amorphous In-Ga oxide (In:Ga = 2:1), O atom (bonded to 3 In and 1 Ga; 3.06 Å from the defect) at interstitial H (charge +1; as a hydroxyl; nearest metals Ga at 2.4 Å, In at 2.6 Å, Ga at 2.9 Å, In at 2.9 Å and In at 3.1 Å) / r2SCAN (remark: such values missed their lab check; a learned potential made the glass) / ¹⁷O quadrupole coupling C_Q (eQV_zz/h) 3.13 MHz / electric field gradient asymmetry parameter 0.30
dissociation of adsorbed CH3CH2I into adsorbed C2H5 and I on Ir(111) at an EtCp precoverage of 1.9 nm⁻², surface cell area 1.61 nm² / harmonic transition-state theory on rev-vdW-DF2 (remark: this method missed its lab check on clean surfaces' barriers; any barrier to entering the layer is left out; further bonds break past the saddle) / common logarithm of the reaction probability per surface collision from the gas phase at 300 °C, layer blocking not included 0.0
the reaction Ni(iPr-dad)2* → Ni(iPr-dad)* + iPr-dad* on Ni/Si-terminated NiSi(111) precovered with 0.6 iPr-dad per nm², 1.54 nm² cell, iPr-dad: 1,4-diisopropyl-1,4-diazabutadiene / rev-vdW-DF2 (remark: this method missed its lab check on clean surfaces' barriers; the layer rearranges into a higher form than its reference, and a lower one may exist; the clean surface's value is doubtful; DFT didn't follow the whole path; it binds differently on the clean surface) / E_TS(covered) − E_TS(clean), both relative to the gas phase 0.91 eV
GaN(10-10) terminated by Ga–NH2 and N–H groups (one per surface Ga and N, respectively), reaction NH2* + MeOH → OMe* + NH3 (surface group's replacement), 0.99 nm² supercell / transition-state theory on HSE06-D3(BJ)//r2SCAN+rVV10 (remark: not checked against measurements) / log10 of the reaction rate per free site (s⁻¹) from the gas phase at 1 Torr and 100 °C -5.3 / log10 of the reaction rate per free site (s⁻¹) from the gas phase at 1 Torr and 200 °C -4.0 / log10 of the reaction rate per free site (s⁻¹) from the gas phase at 1 Torr and 300 °C -3.2 / log10 of the reaction rate per free site (s⁻¹) from the gas phase at 1 Torr and 400 °C -2.5 / log10 of the first-order rate constant in s⁻¹ for barrier crossing from the adsorbed state at 100 °C -2.7 / log10 of the first-order rate constant in s⁻¹ for barrier crossing from the adsorbed state at 200 °C 0.3
gaseous GaCl2(NEtMe), name: dichloro(ethylmethylamido)gallium / binary-encounter-Bethe (BEB) theory on G0W0 levels//ωB97X-D3(BJ) (remark: this method missed its lab check) / total electron ionization (EI) cross-section maximum 20.3 Å²
Si(100)-(2×1), with one Br on each dimer atom, recoil ejection of SiBr from the surface, kick along the outward normal to the group SiBr as a whole, which has 3 Si-Si bonds to the surface and whose Si lies 2.10 Å below the highest atom, 1.18 nm² cell at 0 K, one trajectory after a recoil of 17.36 eV / r2SCAN molecular dynamics / net potential-energy increase ΔE_p after 9.39 fs 0.92 eV / net potential-energy increase ΔE_p after 19.23 fs 2.71 eV / net potential-energy increase ΔE_p after 29.38 fs 4.45 eV / net potential-energy increase ΔE_p after 39.95 fs 5.47 eV / net potential-energy increase ΔE_p after 52.88 fs 6.47 eV / net potential-energy increase ΔE_p after 64.61 fs 7.41 eV
bare Cu(110), surface Cu atom (bonded to 7 Cu, and to C and Al of the adsorbate; 0.1 Å above the adsorbate-free surface's top heavy atom; one of 2 alike) beside the adsorbed product of the step AlMe3 → AlMe2* + Me*, coverage 0.93 per nm² / r2SCAN+rVV10 (remark: the product may have lower forms) / smallest bond length d(Cu–Cu) 2.49 Å / longest Cu-Cu bond distance 2.56 Å / r(Cu_surf–C_ads) 2.27 Å / r(Cu_surf–Al_ads) 2.49 Å
amorphous GaZnO_x (Ga/Zn = 2/1), O atom (bonded to 2 Ga and 1 Zn; to 2 Ga and 2 Zn without the defect; 2.86 Å from the defect) at an O vacancy (charge +2; the missing O was bonded to 2 Ga and 1 Zn; nearest metals Ga at 2.0 Å, Ga at 2.3 Å, Zn at 2.5 Å, Ga at 3.1 Å and Ga at 3.4 Å) / LAK on r2SCAN geometries (remark: such values missed their lab check; a learned potential made the glass; includes a lasting rearrangement of the glass) / ¹⁷O quadrupole coupling C_Q (eQV_zz/h) 4.51 MHz